r2SCAN+rVV10 run on C13H13CuKN2O3S (P-1) finished: E_hull = 183 meV atom⁻¹, atomisation energy per atom = 4.89 eV/atom, calculated density = 1.81 g/cm3
r2SCAN shifted to the HSE06 gap run on Bi3 O16 V4 Y1 (C222) finished: energy at which direct absorption first reaches 1 per micrometre = 3.96 eV, calculated absorption onset relative to the band gap = 0.01 eV, energy at which direct absorption first reaches 10 per micrometre = 3.99 eV, direct optical absorption coefficient α at λ = 589 nm = 0.00 per μm, ideal solar cell efficiency for a 0.5 μm thick absorber with direct absorption only = 0.0 %
r2SCAN+rVV10 run on Al1 Ba4 Bi8 (Pmm2) finished: partial DOS of Ba 5d states at E_F per eV and Ba atom = 0.26, partial DOS of Al 3p states at E_F per eV and Al atom = 0.21, partial DOS of Bi 6s states at E_F per eV and Bi atom = 0.039, partial DOS of Bi 6p states at E_F per eV and Bi atom = 0.48
r2SCAN meta-GGA run on As2 O6 Tb1 Tl3 (P-3m1) finished: ab-plane effective electron mass = 2.3 m_e, electron mass parallel to the c-axis = 3.4 m_e
r2SCAN meta-GGA run on W3MoFe8 (P3m1) finished: net magnetization = 1.7 Bohr magnetons per atom
r2SCAN + SOC run on Co1 Ni2 W1 (Cmcm) finished: W orbital moment for magnetization along the a axis = -0.011 μB, Co orbital moment for magnetization along the a axis = 0.037 μB, Ni orbital moment for magnetization along the a axis = 0.006 μB, μ_orb of W (spins ∥ b) = -0.005 μB, μ_orb of Co (spins ∥ b) = 0.075 μB, μ_orb of Ni (spins ∥ b) = 0.010 μB
HSE06 + SOC run on Y4C7 (P21/c) finished: largest principal hole effective mass = 2.3 m_e, m_h* (DOS) = 0.60 m_e, N_v at room temperature = 1.2e+19 per cm³
r2SCAN meta-GGA run on Pt2 Rh1 Ti3 (P4/mmm) finished: K_0 = 208 GPa
HSE06 hybrid DFT run on La1 N3 Ta1 (P1) finished: calculated band gap E_g = 2.3 eV
r2SCAN meta-GGA run on Ag3 Au2 Pd4 (C2/m) finished: absorption cross section per particle volume (C_abs/V) for a small sphere immersed in water, 400 to 700 nm = 20 μm²/μm³, absorption cross section per particle volume (C_abs/V) for a small sphere immersed in water, 700 to 1350 nm = 5.4 μm²/μm³
r2SCAN+rVV10 run on Br5 Fr1 Tl4 (Immm) finished: principal EFG component V_zz at the Fr site = 16.8 ×10²¹ V/m², η_Q(Fr) = 0.84
r2SCAN+rVV10 run on F6 Pt1 (Pnma) finished: partial DOS of Pt 5d states at E_F per eV and Pt atom = 2.44, partial DOS of F 2p states at E_F per eV and F atom = 0.61